Computed values

r²SCAN+rVV10 run on 8-formula-unit perovskite SrZrO3 cell containing 1 Bi and 1 Na in place of Sr atoms, lowest arrangement found, stress-free, space group P1 (remark: not checked against measurements; functionals give different space groups) finished: mean Zr–X distance (X = bonded atom) = 2.097 angstrom, shortest Zr bond length = 2.027 angstrom, ECoN(Zr) = 5.9, maximum deviation of zirconium from its ideal crystallographic position = 0.12 angstrom, maximum deviation of oxygen from its ideal crystallographic position = 0.58 angstrom